First-principles data

Within LDA, the (11-20) surface of AlB2-type ZrB2 (space group P6/mmm) (9.4 Å film) (remark: doubtful: the k-mesh, or the interpolation on it, may be too coarse) is found to have a density of states within about 0.2 eV of the Fermi energy of 0.449 states/eV per atom.

a hexagonal LiIr(11-20) slab (space group P-6m2, hexagonal) (7.9 Å thick) was studied in LDA, where its density of states within about 0.2 eV of the Fermi energy equals 0.777 states/eV per atom.

Within vdW-DF-C09, a tetragonal PtCoGeSi(110) slab (space group P4mm, tetragonal) (9.3 Å thick) is found to have a density of states within about 0.2 eV of the Fermi energy of 0.669 states/eV per atom.

The (100) surface of RuB2 (space group Pmmn) (8.6 Å film) was studied in optB88-vdW, where its density of states within about 0.2 eV of the Fermi energy equals 0.291 states/eV per atom.

Within r2SCAN, a (11-20)-cut slab of MnSb (thickness ~8 Å, Ni replacing the outermost Mn atoms) is found to have a density of states within about 0.2 eV of the Fermi energy of 0.644 states/eV per atom, a spin polarisation of the electronic states near the Fermi level of -12.35 % and a max. atomic spin moment m_s of 3.359 μB.

an orthorhombic BaFe2S3(110) slab (space group Cmcm, orthorhombic) (20.3 Å thick) was studied in PBE (remark: doubtful), where its density of states within about 0.2 eV of the Fermi energy equals 0.599 states/eV per atom.

Within r2SCAN+rVV10, a tetragonal LuOs2Si2(100) slab (space group I4/mmm, tetragonal) (8.2 Å thick) is found to have a density of states within about 0.2 eV of the Fermi energy of 0.802 states/eV per atom.

an orthorhombic ordered Hf0.5Ti0.5Si(010) slab (space group Pmn21, orthorhombic) (13.3 Å thick) was studied in PBE, where its density of states within about 0.2 eV of the Fermi energy equals 0.492 states/eV per atom.

Within r2SCAN, the (100) surface of PdAu3 (space group I4/mmm) (4.1 Å film) is found to have a density of states within about 0.2 eV of the Fermi energy of 0.441 states/eV per atom.

Within PBEsol, TaWN2 (space group Imm2) is found to have a density of states within about 0.2 eV of the Fermi energy of 0.366 states/eV per atom.

Within LDA, the (0001) surface of corundum-type Ti2O3 (space group R-3c) (7.0 Å film) is found to have a density of states within about 0.2 eV of the Fermi energy of 1.238 states/eV per atom.

Within PBE, the (110) surface of TiNbRu2 (space group P4/mmm) (6.5 Å film) (remark: doubtful) is found to have a density of states within about 0.2 eV of the Fermi energy of 0.770 states/eV per atom.